Calculated properties

According to r²SCAN, recoil-free γ-ray resonance absorption by iridium-193 in GdIrSi3 (I4mm) has a chemical isomer shift of Ir relative to iridium metal of 0.78 mm/s. According to r²SCAN, the 193Ir Mössbauer spectrum of FeNi2Ir (Pmmn) has a chemical isomer shift of Ir relative to iridium metal of 0.62 mm/s. According to r²SCAN, recoil-free γ-ray resonance absorption by iridium-193 in AgIrS2 (P6_3/mmc) has a chemical isomer shift of Ir relative to iridium metal of -0.47 mm/s. At the r²SCAN+rVV10 level, the 193Ir Mössbauer spectrum of IrTe2 (P-3m1) shows a chemical isomer shift of Ir relative to iridium metal of -0.29 mm/s. At the r²SCAN level, recoil-free γ-ray resonance absorption by iridium-193 in MgTiIr4Zn2 (P4/mmm) shows a chemical isomer shift of Ir relative to iridium metal of -0.33 mm/s. According to r²SCAN, recoil-free γ-ray resonance absorption by iridium-193 in Hf2Ir2Al (Immm) has a chemical isomer shift of Ir relative to iridium metal of 1.42 mm/s. According to r²SCAN, recoil-free γ-ray resonance absorption by iridium-193 in SrLaIr (P2_1/m) has a chemical isomer shift of Ir relative to iridium metal of 2.92 mm/s. At the r²SCAN level, recoil-free γ-ray resonance absorption by iridium-193 in YTaIr (Imma) shows a chemical isomer shift of Ir relative to iridium metal of 1.45 mm/s. According to r²SCAN, recoil-free γ-ray resonance absorption by iridium-193 in IrSn (P6/mmm) has a chemical isomer shift of Ir relative to iridium metal of -1.24 mm/s. According to r²SCAN, recoil-free γ-ray resonance absorption by iridium-193 in Y3NiIr2In3 (P-62m) has a chemical isomer shift of Ir relative to iridium metal of 1.37 mm/s. At the r²SCAN level, the 193Ir Mössbauer spectrum of KIrCl2F4 (P42/mcm) shows a chemical isomer shift of Ir relative to iridium metal of -0.25 mm/s. According to r²SCAN, recoil-free γ-ray resonance absorption by iridium-193 in TaFeIrAl (F-43m) has a chemical isomer shift of Ir relative to iridium metal of 1.23 mm/s. At the r²SCAN level, the 193Ir Mössbauer spectrum of Ti4NiIr (P4/mmm) shows a chemical isomer shift of Ir relative to iridium metal of 1.43 mm/s. At the r²SCAN level, recoil-free γ-ray resonance absorption by iridium-193 in ZnIrF6 (P-31c) shows a chemical isomer shift of Ir relative to iridium metal of -1.84 mm/s. According to r²SCAN, the 193Ir Mössbauer spectrum of Ir2FeAl (Fm-3m) has a chemical isomer shift of Ir relative to iridium metal of -0.38 mm/s and an Ir Mössbauer ΔEQ of 0.00 mm/s. At the r²SCAN level, recoil-free γ-ray resonance absorption by iridium-193 in YIr3B (Pm-3m) shows a chemical isomer shift of Ir relative to iridium metal of -0.43 mm/s.